Simulation summary

crystal, symmetry, theory, remark, hole mass (harmonic mean over directions) [m_e]
Ag1 Br2 K1, P-3m1, DFT (r2SCAN), -, 1.166
Ba1 Ca1 Hf1 O6 Zr1, I-4, mBJ, doubtful, 1.698